gray Se, +0.75% [1-100] uniaxial strain; HSE06+D3; calculated band gap: 2.12 eV; vs experimental value: unstrained Se (P3121): band gap 1.86 eV
In3PAsSb (C2221, #20); HSE06; calculated band gap: 0.53 eV
TaIr2Cu (Immm, #71); r2SCAN+SOC; calculated band gap: 0.00 eV
ZnSc2SnN4 (I-4, #82); r2SCAN0+SOC; calculated band gap: 4.42 eV